Task: estimate the r2SCAN+rVV10 result for monoclinic C2H2N10Rb2 (space group P21/c).
Answer: nearest neighbours (N–H) 1.02 Å, nearest neighbours (N–N) 1.30 Å, nearest neighbours (C–N) 1.33 Å and nearest neighbours (Rb–N) 2.95 Å

Q: What does r2SCAN+rVV10 give for monoclinic Tl5I3Br2 (space group C2/m)?
A: The nearest neighbours (Tl–Br) is 3.30 Å and the nearest neighbours (Tl–I) is 3.45 Å.

Q: What does r2SCAN give for Tb4Ni10Ga21 (space group C2/m)?
A: The nearest neighbours (Ni–Ga) is 2.34 Å and the nearest neighbours (Tb–Ga) is 2.86 Å.

Task: estimate the r2SCAN result for tetragonal MgHfRhIn (space group P4mm).
Answer: nearest neighbours (Hf–Rh) 2.73 Å, nearest neighbours (Mg–Rh) 2.76 Å and nearest neighbours (Mg–In) 3.10 Å

Q: What does r2SCAN give for monoclinic YMg5Pd6 (space group P2/m)?
A: The nearest neighbours (Mg–Pd) is 2.73 Å and the nearest neighbours (Y–Pd) is 2.84 Å.

Q: What does r2SCAN give for orthorhombic CoPt2 (space group Cmcm)?
A: The nearest neighbours (Co–Pt) is 2.58 Å.

Task: estimate the r2SCAN+rVV10 result for Na2PrHoSe4 (space group P2/m).
Answer: nearest neighbours (Ho–Se) 2.86 Å, nearest neighbours (Pr–Se) 2.96 Å and nearest neighbours (Na–Se) 2.97 Å

Q: What does r2SCAN give for orthorhombic Sr2BiMnS5 (space group Cmc21)?
A: The nearest neighbours (Mn–S) is 2.21 Å, the nearest neighbours (Bi–S) is 2.58 Å and the nearest neighbours (Sr–S) is 3.02 Å.

Task: estimate the r2SCAN+rVV10 result for V4MoSe9S (space group R3m).
Answer: nearest neighbours (Mo–S) 2.43 Å, nearest neighbours (V–Se) 2.48 Å and nearest neighbours (Mo–Se) 2.54 Å

Q: What does r2SCAN give for HfNb3(PO4)6 (space group R3)?
A: The nearest neighbours (P–O) is 1.51 Å, the nearest neighbours (Nb–O) is 1.95 Å and the nearest neighbours (Hf–O) is 2.04 Å.

Q: What does r2SCAN+U give for monoclinic CrNbMoO6 (space group C2/c)?
A: The nearest neighbours (Nb–O) is 1.94 Å, the nearest neighbours (Cr–O) is 1.98 Å and the nearest neighbours (Mo–O) is 2.02 Å.

Q: What does r2SCAN+rVV10 give for rhombohedral TaHTe2 (space group R3m)?
A: The nearest neighbours (Ta–H) is 2.08 Å, the nearest neighbours (H–Te) is 2.83 Å and the nearest neighbours (Ta–Te) is 2.83 Å.

Task: estimate the r2SCAN+rVV10 result for orthorhombic Y5Zn2Te2 (space group Cmcm).
Answer: nearest neighbours (Zn–Zn) 2.58 Å, nearest neighbours (Y–Zn) 2.95 Å and nearest neighbours (Y–Te) 3.13 Å

Task: estimate the r2SCAN result for tetragonal TaRhPtZn (space group I-4m2).
Answer: nearest neighbours (Rh–Zn) 2.73 Å, nearest neighbours (Ta–Pt) 2.73 Å and nearest neighbours (Ta–Rh) 2.73 Å

Q: What does r2SCAN give for monoclinic K2CeSi6O15 (space group C2/c)?
A: The nearest neighbours (Si–O) is 1.59 Å, the nearest neighbours (Ce–O) is 2.20 Å and the nearest neighbours (K–O) is 2.73 Å.

Q: What does r2SCAN give for rhombohedral SrNi2Al (space group R-3m)?
A: The nearest neighbours (Ni–Al) is 2.42 Å and the nearest neighbours (Sr–Ni) is 2.95 Å.

Task: estimate the r2SCAN result for Zr5Ge2As (space group I4/mcm).
Answer: nearest neighbours (Ge–Ge) 2.70 Å, nearest neighbours (Zr–Ge) 2.74 Å and nearest neighbours (Zr–As) 2.92 Å

Task: estimate the r2SCAN result for rhombohedral Y2Mg2In (space group R-3m).
Answer: nearest neighbours (Mg–Mg) 3.03 Å and nearest neighbours (Y–In) 3.18 Å

Task: estimate the r2SCAN result for monoclinic K4U3O8(AsO4)2 (space group P21/c).
Answer: nearest neighbours (As–O) 1.65 Å, nearest neighbours (U–O) 1.82 Å and nearest neighbours (K–O) 2.58 Å

Task: estimate the r2SCAN+rVV10 result for C11H12N6O3 (space group Cc).
Answer: nearest neighbours (H–N) 1.02 Å, nearest neighbours (C–H) 1.08 Å, nearest neighbours (O–N) 1.24 Å and nearest neighbours (C–N) 1.31 Å

Task: estimate the r2SCAN result for triclinic HgRuF6 (space group P-1).
Answer: nearest neighbours (Ru–F) 1.88 Å and nearest neighbours (Hg–F) 2.25 Å

Task: estimate the r2SCAN+rVV10 result for monoclinic Ba6RhSe2Br3 (space group C2/m).
Answer: nearest neighbours (Ba–Rh) 2.99 Å, nearest neighbours (Ba–Se) 3.25 Å and nearest neighbours (Ba–Br) 3.37 Å

Q: What does r2SCAN give for orthorhombic Ag2S (space group P212121)?
A: The nearest neighbours (Ag–S) is 2.55 Å.

Task: estimate the r2SCAN result for rhombohedral Cr2Rh2N (space group R-3m).
Answer: nearest neighbours (Cr–N) 2.00 Å and nearest neighbours (Cr–Rh) 2.59 Å

Q: What does r2SCAN+rVV10 give for triclinic C13H13BrO3S (space group P-1)?
A: The nearest neighbours (H–O) is 1.02 Å, the nearest neighbours (C–H) is 1.08 Å, the nearest neighbours (C–O) is 1.23 Å, the nearest neighbours (C–C) is 1.37 Å, the nearest neighbours (C–S) is 1.74 Å and the nearest neighbours (C–Br) is 1.91 Å.

Task: estimate the r2SCAN result for tetragonal GdCo4B4 (space group P42/nmc).
Answer: nearest neighbours (B–B) 1.76 Å, nearest neighbours (Co–B) 2.05 Å and nearest neighbours (Gd–Co) 2.83 Å

Task: estimate the r2SCAN result for HfPdIn (space group P-62c).
Answer: nearest neighbours (Pd–In) 2.69 Å and nearest neighbours (Hf–Pd) 2.84 Å

Task: estimate the r2SCAN result for tetragonal Sc2HfRh9 (space group P4/mmm).
Answer: nearest neighbours (Rh–Rh) 2.75 Å, nearest neighbours (Hf–Rh) 2.76 Å and nearest neighbours (Sc–Rh) 2.76 Å

Task: estimate the r2SCAN result for monoclinic KCoZrS3 (space group P21/m).
Answer: nearest neighbours (Co–S) 2.27 Å, nearest neighbours (Zr–S) 2.53 Å and nearest neighbours (K–S) 3.15 Å

Q: What does r2SCAN give for rhombohedral YPd4GaAl2 (space group R-3m)?
A: The nearest neighbours (Pd–Ga) is 2.48 Å, the nearest neighbours (Pd–Al) is 2.53 Å and the nearest neighbours (Y–Pd) is 3.03 Å.

Q: What does r2SCAN give for orthorhombic Y2ScIn (space group Imm2)?
A: The nearest neighbours (Sc–In) is 3.02 Å and the nearest neighbours (Y–In) is 3.24 Å.

Q: What does r2SCAN+rVV10 give for monoclinic BaAgVS4 (space group P21/m)?
A: The nearest neighbours (V–S) is 2.13 Å, the nearest neighbours (Ag–S) is 2.45 Å and the nearest neighbours (Ba–S) is 3.15 Å.